| Formula | Space group | Theory | Remark | E_form [eV atom⁻¹] |
|---|---|---|---|---|
| cadmium manganese telluride (Cd3Mn2Te5) | #166 | DFT (PBE) | not the ground state; doubtful: it includes the strain energy of another functional's geometry | -0.2 |
| hafnium titanium nitride (HfTiN) | #65 | vdW-DF-cx | doubtful: it includes the strain energy of another functional's geometry | -1.6 |